N on O's site near the interface of amorphous HfO2 on amorphous InGaZn4O7 (0.2 Å into the amorphous InGaZn4O7 from interface 2, at a site bonded to 2 Hf + 1 Zn) was studied in DFT-r2SCAN (remark: one site in one model; one charge is only metastable; the glass itself may hold the carrier; the same calculation in HSE06 missed its lab check), where its transition level above valence band of amorphous InGaZn4O7 (+1/0) equals 1.44 eV and its transition level above valence band of amorphous InGaZn4O7 (0/-1) equals 1.79 eV.